DFT results

Compound & Space group & Case & Theory & Isotropic ¹³C hyperfine coupling a [MHz] & Axial ¹³C hyperfine coupling b (A∥ = a + 2b) [MHz] & Net spin on the atom (in its Voronoi cell) [electrons] \\
\hline
cubic diamond (C) & - & O–vacancy pair, charge -2, spin 1, about Cs symmetry, nucleus: C with 4 C at 1.54 to 1.55 Å, 5.14 Å from the atom with the most spin, mean of 2 alike & PBEsol on HSE06 geometries & 12.4 & 1.68 & 0.026 \\
4H-SiC & P63mc & C on Si's site next to a vacancy of Si, 4H polytype, charge -3, spin 1/2, on the hexagonal site of Si and the quasi-cubic site of Si, about Cs symmetry, nucleus: C with 1 C at 1.69 Å and 3 Si at 1.92 to 1.95 Å, 2.74 Å from the atom with the most spin & PBEsol on HSE06 geometries & 13.7 & 4.56 & 0.042 \\